DFT results

Compound & Case & Method & Remark & Result \\
\hline
bare TiN(100) slab & HfCl4 adsorbed on a full inhibitor layer of acetic acid (bound by AcOH → C2H3O2* + ½ H2; 5.6 per nm²), less one molecule per cell,, 1.78 nm² supercell & optB88-vdW//r2SCAN+rVV10 & not checked against measurements & E_ads of the molecule (negative = bound) -2.05 eV \\
clean (110) facet of W & reaction MoCp2H2 → MoH(C5H5)2* + H* (MoCp2H2 = bis(cyclopentadienyl)dihydridomolybdenum) at a full inhibitor layer of butanethiol (bound by BuSH → C4H9S* + ½ H2; 6.1 per nm²), lateral cell area 1.48 nm², under 10 Pa of gas & transition-state theory on r2SCAN+rVV10 & not checked against measurements; from a constrained structure, not a true saddle; other bonds change too; the final products' energy is unknown; the inhibitors move aside, over an unknown barrier; with estimated vibrations & common logarithm of the net per-site reaction rate in s⁻¹ at 150 °C, competition from other reactions ignored -81.0; common logarithm of the net per-site reaction rate in s⁻¹ at 250 °C, competition from other reactions ignored -65.7; common logarithm of the net per-site reaction rate in s⁻¹ at 350 °C, competition from other reactions ignored -55.3 \\
amorphous HfO2 with 6.7 F per nm² & methoxo(methyl)bis(methylcyclopentadienyl)hafnium adsorbed, 1.19 nm² cell & r2SCAN+rVV10 & one patch of a glass that a learned potential made; the slab has a lower form & adsorption-induced change in cell dipole moment, positive with the positive end outward 0.90 e Å; ΔE_ZPE of adsorption 0.08 eV; harmonic entropy change of adsorption, ΔS_ads(250 °C, 1 bar) -243 J/(mol K) \\
amorphous SiO2 film surface with an areal OH density of 4.1/nm² & reaction Ru(tmm)(CO)3 → Ru(tmm)(CO)2* + CO (Ru(tmm)(CO)3 = tricarbonyl(trimethylenemethane)ruthenium) at a full inhibitor layer of phenylphosphonic acid (bound by PhPO3H2 + OH* → PC6H6O3* + H2O; 3.4 per nm²), lateral cell area 1.45 nm², under 10 Pa of gas & transition-state theory on HSE06-D3(BJ)//r2SCAN+rVV10 & not checked against measurements; from a constrained structure, not a true saddle; one patch of a glass that a learned potential made; the final products' energy is unknown; the slab has a lower form; with estimated vibrations & common logarithm of the net per-site reaction rate in s⁻¹ at 150 °C, competition from other reactions ignored -72.7; common logarithm of the net per-site reaction rate in s⁻¹ at 250 °C, competition from other reactions ignored -59.1; common logarithm of the net per-site reaction rate in s⁻¹ at 350 °C, competition from other reactions ignored -49.9 \\
amorphous WO3 with 4.1 OH per nm² (a model of tungsten's native oxide), carrying the product of O-H* + Ru(acac)3 → O-Ru(acac)2* + Hacac & H2 adsorbed, lateral cell area 1.46 nm², under 10 Pa of gas & transition-state theory on optB88-vdW//r2SCAN+rVV10 & not checked against measurements; one patch of a glass that a learned potential made; the precursor's own reaction is doubtful & log10(equilibrium coverage) of the molecularly adsorbed species at 250 °C, as a fraction of sites and with reactions neglected -7.8 \\
pristine Si0.5Ge0.5(100) with tilted dimers in a p(2×2) arrangement & reaction SiCl4 → SiCl3* + Cl*, lateral cell area 1.22 nm², under 10 Pa of gas & transition-state theory on optB88-vdW//r2SCAN+rVV10 & r2SCAN+rVV10 missed its lab check on sticking probabilities; a lower path may exist; one random arrangement of the alloy; the saddle covers only part of the step & Arrhenius activation energy at 250 °C, relative to the adsorbed state 0.42 eV \\
(110) face of molybdenum with a half monolayer of atomic oxygen adsorbed in threefold hollow positions (2×1 periodicity) & bis(ethylcyclopentadienyl)ruthenium adsorbed on a full inhibitor layer of (dimethylamino)trimethylsilane (bound by SiMe3(NMe2) → SiC3H9* + C2H6N*; 1.1 per nm²), 1.82 nm² supercell & rev-vdW-DF2//r2SCAN+rVV10 & not checked against measurements & E_ads of the molecule (negative = bound) -0.79 eV \\
bare Ru(0001) & reaction HfCl4 → HfCl4* (between the inhibitors) at a full inhibitor layer of (dimethylamino)dimethyl(octyl)silane (bound by SiMe2(nOct)(NMe2) → SiC12H28N* + ½ H2; 1.9 per nm²), 1.57 nm² cell, gas at 10 Pa & transition-state theory on r2SCAN+rVV10 & not checked against measurements; from a constrained structure, not a true saddle; the inhibitors move aside, over an unknown barrier; the top may be a constrained point on the way into the layer; with estimated vibrations & common logarithm of the net per-site reaction rate in s⁻¹ at 150 °C, competition from other reactions ignored 3.9; common logarithm of the net per-site reaction rate in s⁻¹ at 250 °C, competition from other reactions ignored 3.2; common logarithm of the net per-site reaction rate in s⁻¹ at 350 °C, competition from other reactions ignored 2.7 \\
amorphous MoO3 with 4.1 OH per nm² (a model of molybdenum's native oxide) & reaction [C2H3O2]* + MoCl5 → Cl* + [C2H3O2]MoCl4* at a full inhibitor layer of acetic acid (bound by AcOH + OH* → C2H3O2* + H2O; 4.1 per nm²), less one molecule per cell,, 1.46 nm² cell & HSE06-D3(BJ)//r2SCAN+rVV10 & not checked against measurements; a structure isn't fully relaxed; an unconfirmed saddle; one patch of a glass that a learned potential made; the reference layer relaxed to a lower form & transition-state energy relative to the separated reactants 0.20 eV \\
β-Si3N4(0001) with 6.0 OH and 6.0 NH per nm², carrying the product of O-H* + MoCp2H2 → O-MoH(C5H5)2* + H2 & H2 adsorbed, lateral cell area 1.50 nm², under 10 Pa of gas & transition-state theory on HSE06-D3(BJ)//r2SCAN+rVV10 & not checked against measurements; the slab has a lower form & log10(equilibrium coverage) of the molecularly adsorbed species at 250 °C, as a fraction of sites and with reactions neglected -7.3 \\
silicon (100)-(2×1) surface in which every dimer carries one NH2 group and one hydrogen atom (NH2 always on the same side of the row) & reaction Si-H* + Ru(tmm)(CO)3 → Si-Ru(CO)3(tmm·H)* (Ru(tmm)(CO)3 = tricarbonyl(trimethylenemethane)ruthenium) at a full inhibitor layer of butanethiol (bound by BuSH + NH2* → C4H9S* + NH3; 3.4 per nm²), 1.18 nm² supercell & r2SCAN+rVV10 & not checked against measurements; an unconfirmed saddle & transition-state energy relative to the separated reactants 1.40 eV; activation barrier from the adsorbed state 1.88 eV; transition-state destabilization by the inhibitor (positive if raised), inhibited minus uninhibited surface at their respective best sites 0.14 eV \\
bare tetragonal W2N(001), of the β-Mo2N type versus methylated amorphous SiO2 (a model of SiOCH), with 2.8 Si-CH3 and 1.4 OH per nm² & initial uptake of bis(ethylcyclopentadienyl)ruthenium with no inhibitor, 10 Pa precursor partial pressure & transition-state theory on rev-vdW-DF2//r2SCAN+rVV10 (no better than guessing on published processes) & this method missed its lab check on sticking probabilities; first steps on ideal surfaces, not a film's selectivity; one patch of a glass that a learned potential made; the limits are for a further step that takes 1 s or no time; the slab has a lower form; the slab may have a lower form; this approach missed its lab check on selectivity; uptake on SiOCH may be too high; uptake on W2N(001) may be too high & lower limit of log10 of the uptake rate on W2N(001) over that on SiOCH at 150 °C 19.1; upper limit of log10 of the uptake rate on W2N(001) over that on SiOCH at 150 °C 22.0 \\